DFT results

the protactinium rhodium carbide Pa₂RhC₂ (I4/mmm) was studied in DFT (r2SCAN), where its colour CIELAB (L*) equals 76, its colour CIELAB (a*) equals -4, its colour CIELAB (b*) equals 1 and its colour CIELAB (C*) equals 4. Mg5PtAu4 (P4/mmm) was studied in DFT (r2SCAN), where its bulk modulus equals 99 GPa. Within DFT (r2SCAN), V4SiC2S (P-6m2) is found to have a net magnetic moment of 0.00 μB/atom. ScBeRbO<sub>3</sub> (P2<sub>1</sub>/m, No. 11) was studied in DFT (r2SCAN), where its electron density of states mass equals 0.75 m_e, its effective density of conduction states at 300 K equals 1.6e+19 per cm³, its distance to the next conduction band equals 0.11 eV, its hole mass equals 2.6 m_e, its hole density of states mass equals 4.4 m_e and its effective density of valence states at 300 K equals 2.3e+20 per cm³. Zn<sub>3</sub>CuZr (P2<sub>1</sub>/m, No. 11) was studied in DFT (r2SCAN), where its mean Bader basin volume (Zr) equals 15.6 Å³, its mean Bader basin volume (Cu) equals 14.5 Å³ and its mean Bader basin volume (Zn) equals 15.2 Å³. MoMn<sub>2</sub>CaBa<sub>4</sub>O<sub>12</sub> (R3m, No. 160) was studied in r2SCAN+U shifted to the HSE06 gap, where its refractive index at 589 nm (across c) equals 2.18 and its refractive index at 589 nm (along c) equals 2.26. Within r2SCAN+rVV10, orange HgI<sub>2</sub> (I4<sub>1</sub>/amd, No. 141) is found to have a formation energy of -0.33 eV/atom. In the lab, HgI2 (P42/nmc) shows a formation enthalpy of -105.44 kJ/mol (298 K). Within DFT (r2SCAN), Zn<sub>2</sub>CoSc<sub>3</sub> (P4/mmm, No. 123) is found to have a formation energy of -0.39 eV/atom. CsS<sub>2</sub> (I-42d, No. 122) was studied in r2SCAN+rVV10, where its electron density of states mass equals 1.9 m_e, its effective density of conduction states at 300 K equals 6.5e+19 per cm³, its distance to the next conduction band equals 0.40 eV, its hole mass equals 4.5 m_e, its hole density of states mass equals 7.4 m_e and its effective density of valence states at 300 K equals 5.1e+20 per cm³. Cu<sub>2</sub>CoY<sub>3</sub> (Pnma, No. 62) was studied in DFT (r2SCAN), where its volume equals 21.6 Å³/atom. NiSr<sub>2</sub>PoO<sub>6</sub> (C2/m, No. 12) was studied in r2SCAN+U, where its mean Bader charge (Sr) equals 1.64 e, its mean Bader charge (Ni) equals 1.40 e, its mean Bader charge (Po) equals 2.94 e and its mean Bader charge (O) equals -1.27 e. Within r2SCAN+rVV10, MoCuCs<sub>2</sub>S<sub>4</sub> (Fddd, No. 70) is found to have an electron density of states mass of 2.6 m_e, an effective density of conduction states at 300 K of 1e+20 per cm³, a distance to the next conduction band of its spin of 0.01 eV, a hole mass of 8.7 m_e, a hole density of states mass of 6.0 m_e and an effective density of valence states at 300 K of 3.7e+20 per cm³. SnSbSe<sub>4</sub> (C2/m, No. 12) was studied in r2SCAN+rVV10, where its elastic constant (C46) equals 2.0 GPa. Within DFT (r2SCAN), GaCuTeS (Cc, No. 9) is found to have a hole mass (at 16° from the normal to the bc plane) of 0.24 m_e, a hole mass (along b) of 0.77 m_e and a hole mass (at 16° from c) of 1.5 m_e. Within r2SCAN shifted to the HSE06 gap, UNF (P4/nmm, No. 129) is found to have a calculated onset above band gap of 0.00 eV, an onset of direct absorption at 10 per μm of 2.44 eV, a direct absorption at 589 nm of 0.00 per μm and an efficiency of an ideal solar cell 0.5 μm thick by direct absorption of 13.7 %. Within r2SCAN+rVV10, ilmenite-type TlSbO<sub>3</sub> (R-3, No. 148) is found to have an elastic constant (C15) of -5.1 GPa.